Formula; Space group; Case; Method; Remark; Result
La2Ag4ZnGa3; P-4m2; neutral Ga vacancy (4-fold site), 30-atom cell, from the pure elements; hybrid DFT (HSE06); doubtful: it includes the strain energy of another functional's geometry; defect formation energy 1.3 eV
LuPdSn intermetallic; P31m; Sc substitutional on Lu (ScLu), 1 in 9; r2SCAN+D3(BJ)+SOC; -; average DOS within approximately ±0.4 eV of the Fermi level 0.371 states/eV per atom
ScTeI; Pmmn; freestanding sheet, 1 layer; r2SCAN+D3(BJ); -; calculated direct gap Eg,dir 1.127 eV
ordered HgSe0.2Te0.8; Cm; -; DFT-PBEsol; doubtful: it relaxed to a cell whose proportions differ from the given one's by over 8%; "elastic modulus C44 10.11 GPa; ν_VRH 0.362; longitudinal sound velocity vl (polycrystalline) 2.767 km s⁻¹; aggregate shear-wave velocity VS 1.286 km s⁻¹; ΘD (elastic) 133.9 K"